First-principles data

- Pt$_2$W in No. 63, (001) surface, slab thickness = 9.0 Å: r²SCAN surface energy 2.14 J/m²
- ordered GaSc$_{1.5}$Al$_{0.5}$N$_2$P in No. 8: PET-OMAD-S (machine-learned potential) highest zone-centre vibration of the computed cell 695.3 cm⁻¹
- Al$_5$Pt in No. 140, cobalt at the platinum position, on 1 of 4 sublattice sites: SCAN (remark: doubtful: it includes the strain energy of another functional's geometry) substitution energy 1.87 eV
- TiZr$_2$Se$_6$ in No. 162: LDA (remark: doubtful: it includes the strain energy of another functional's geometry) formation energy -1.29 eV per atom
- ordered InP$_{0.5}$Sb$_{0.5}$ in No. 1, bismuth at the antimony position (site 2 of 2), on 1 of 9 sublattice sites: r²SCAN50 calculated widest gap near the Fermi level 2.645 eV, calculated gap between filled and empty levels 2.645 eV
- NiAs-type barium oxide, arsenic at the oxygen position, on 1 of 24 sublattice sites: r²SCAN+rVV10 calculated gap between filled and empty levels 0.724 eV
- 2Ha-tantalum diselenide, zirconium at the tantalum position, with 12.5% zirconium: LDA (remark: doubtful: the cells may differ in a second way, such as a distortion that only some of them made, so their differences needn't come from the stated change) density of states within about 0.4 eV of the Fermi level 0.599 states/eV per atom
- Pd8Cu2In in C2/m, (001) surface, 11.8 Å film: SevenNet-0 (machine-learned potential) surface energy 1.59 J/m²
- Pb4Cd3S5Te2 in P1, neutral Pb vacancy (site 1 of 4), 28-atom cell, from the pure elements: MS-B86bl (remark: doubtful: it includes the strain energy of another functional's geometry) formation energy 1.46 eV
- SnSr$_2$I$_6$ in No. 12: rVV10 lowest optical phonon at the zone centre (negative if imaginary) 18.32 cm⁻¹
- Al2O3 in Pbcn: HSE calculated widest gap near the Fermi level 7.502 eV, calculated gap between filled and empty levels 7.502 eV; vs experiment: Al2O3 (phase not stated): band gap 8.85 eV (perpendicular orientation)
- VLiF$_6$ in No. 12, oxygen at the fluorine position (site 2 of 2), with 16.7% oxygen: HSE calculated gap between filled and empty levels 2.834 eV, net spin moment of the cell 1 μB, largest spin moment on one atom 0.894 μB
- hexagonal SrNiO3 in P63/mmc: PBEsol+U volume 11.4 Å³ per atom
- AlCuSeTe in No. 9: r²SCAN lattice constant a 8.223 Å, lattice constant b 8.224 Å, lattice constant c 7.036 Å
- ordered Hg$_{0.6}$Zn$_{0.4}$Se$_{0.4}$Te$_{0.6}$ in No. 8, (010) surface, slab thickness = 6.5 Å: PET-OMAD-S (machine-learned potential) surface energy 0.21 J/m²
- ordered PbS$_{0.2}$Se$_{0.4}$Te$_{0.4}$ in No. 71, (010) surface, slab thickness = 9.3 Å: r²SCAN ionization energy 4.57 eV
- Li2CeN2 in P-3m1, S substituting for N, 1 in 12: MACE-MPA-0 (machine-learned potential) substitution energy -0.77 eV
- ZnNi$_4$Ca$_2$P$_3$ in No. 21: optPBE-vdW density of states within about 0.4 eV of the Fermi level 0.539 states/eV per atom
- Zn3AsBr2I in Pm, neutral vacant Zn site (VZn) (next to 1 As and 3 Br), 28 atoms/cell: r²SCAN (remark: doubtful: the moment doesn't fit the electron count, so bands are partly filled on this k-mesh) net spin moment of the cell 1.63 μB, largest spin moment on one atom 0.499 μB
- MgCd3Hg4Te8 in Pmm2, neutral Hg-on-Cd antisite (site 1 of 3), 32-atom cell: r²SCAN mean outward shift of the defect site's first shell of neighbours 0.009 Å, largest shift of a host atom 0.012 Å
- Al$_3$Ga$_3$ScN$_7$ in No. 8, zinc at the aluminum position (site 2 of 3), on 1 of 9 sublattice sites: HSE calculated widest gap near the Fermi level 2.565 eV, calculated gap between filled and empty levels 1.285 eV, net spin moment of the cell 1 μB, largest spin moment on one atom 0.582 μB
- CrMn2Ni in P4/mmm, (110) surface, 6.1 Å film: optB88-vdW (remark: doubtful) density of states within about 0.2 eV of the Fermi level 0.642 states/eV per atom, spin polarisation near the Fermi level -22.90 %, largest spin moment on one atom 3.004 μB
- NaAlSi in P4/nmm, neutral Al-on-Na antisite, 24-atom cell: SCAN density of states within about 0.4 eV of the Fermi level 0.182 states/eV per atom
- Ba$_4$TeI$_4$ in No. 12, (110) surface, slab thickness = 9.2 Å: GGA-PBEsol calculated band gap 0.17 eV